DFT results

We ran r2SCAN on an In atom (neighbours O at 2.07, 2.09, 2.15, 2.26 and 2.27 Å; nearest metal Zn at 3.09 Å; 5.61 Å from the defect) at an O vacancy (charge +1; the missing O was bonded to 2 In and 1 Ga; nearest metals In at 2.0 Å, In at 2.1 Å, Ga at 2.3 Å, Ga at 3.5 Å and In at 3.8 Å) in melt-quenched amorphous InGaZnO4 (quench rate 270 K/ps) (remark: not checked against measurements; a learned potential made the glass; this method's Ga and In couplings were 30 to 70% too small in two measured radicals; the isotropic part lacks core polarization; this form is never the stable one in HSE06) and found that its isotropic ¹¹⁵In HFCC is 58.5 MHz, its smallest-magnitude principal value of the ¹¹⁵In hyperfine tensor is 56.4 MHz, its intermediate-magnitude principal value of the ¹¹⁵In hyperfine tensor is 57.0 MHz and its ¹¹⁵In hyperfine coupling tensor principal component (largest in magnitude) is 61.9 MHz.